Task: estimate the BLYP result for rhombohedral AlSnS2 (aluminum tin sulfide) (R-3m).
Answer: calculated band gap E_g 0.00 eV

Q: What does DFT-r2SCAN give for the (100) surface plane of tetragonal Sr2SnSb2 (strontium tin antimonide) (P4/mbm) (4.1-Å-thick slab)?
A: The workfunction is 3.75 eV.

Q: What does PET-MAD-S 1.6 (machine-learned potential) give for trigonal Ca-Ag-Zn compound Ca2Ag6Zn (P-3m1)?
A: The bulk modulus is 63 GPa.

Q: What does DFT-r2SCAN give for orthorhombic Mg-Zr-Pt compound Mg3ZrPt2 (Pmc21)?
A: The V/N is 18.7 Å3/atom.

Q: What does BEEF-vdW give for tetragonal Cr-Pd-Sn compound CrPd6Sn (P4/mmm)?
A: The N(E) within ~0.4 eV of E_F is 0.942 states/eV per atom, the spin polarization near E_F is 43.41 % and the maximum atom-resolved spin moment is 3.167 μ_B.

Q: What does DFT-HSE06 give for orthorhombic calcium dioxide(001) (Immm) (9.1-Å-thick slab)?
A: The ionisation energy is 4.84 eV.

Task: estimate the PBEsol+U result for Zn at the Al position in orthorhombic K2H2AlOF5 (Cmcm) (1/4 substitution).
Answer: M_tot per cell 1 μ_B and maximum atom-resolved spin moment 0.181 μ_B

Q: What does DFT-r2SCAN give for tetragonal V-W-Ru compound V5WRu4 (P4/mmm)?
A: The a-axis length is 3.007 angstrom, the lattice constant c is 14.99 angstrom, the crystal density is 10.32 g/cm³, the average distance from each atom to its closest neighbor is 2.590 angstrom and the shortest nearest-neighbor distance is 2.580 angstrom.

Task: estimate the PBE0@PBE result for the (11-20) surface plane of trigonal Cd2HgS3 (cadmium mercury sulfide) (P3m1) (8.3-Å-thick slab).
Answer: calculated band gap E_g 2.86 eV

Task: estimate the DFT-HSE06 result for Sb at the P position in cristobalite-type PNO (I212121) (1/12 substitution).
Answer: calculated maximum bandgap in the neighbourhood of the Fermi energy 4.662 eV and calculated ε(lowest unoccupied) − ε(highest occupied) 4.662 eV

Task: estimate the DFT-PBEsol result for tetragonal CaNi4Sb2 (calcium nickel antimonide) (I4/mcm).
Answer: N(E) within ~0.4 eV of E_F 0.609 states/eV per atom, G_Hill 34.89 GPa, Hill-averaged Young's modulus 95.95 GPa, elastic stiffness c11 172.6 GPa, elastic stiffness c12 89.35 GPa and elastic stiffness c13 100.4 GPa

Q: What does MACE-MPA-0 (machine-learned potential) give for tetragonal Ta-Fe-Pt compound TaFePt2 (I4/mmm)?
A: The lowest optical phonon frequency at Γ (imaginary shown as negative) is 110.6 cm⁻¹.

Task: estimate the r2SCAN+rVV10 result for tetragonal Sc-Pd-Ni compound Sc3PdNi2(110) (P4/mmm) (4.5-Å-thick slab).
Answer: surface energy γ 1.49 J/m^2

Task: estimate the r2SCAN+SOC result for the (100) surface of CaRhP (I41md) (8.2 Å film).
Answer: N(E) within ~0.2 eV of E_F 0.479 states/eV per atom

Q: What does r2SCAN+SOC give for the (100) surface of K2SnBr4 (C2/m) (12.4 Å film) (remark: doubtful: it includes the strain energy of another functional's geometry)?
A: The surface energy γ is 0.11 J/m^2.

Task: estimate the DFT-r2SCAN result for the (11-20) surface plane of rhombohedral cesium dibromoiodate(I) (R-3m) (12.8-Å-thick slab).
Answer: calculated band gap E_g 2.14 eV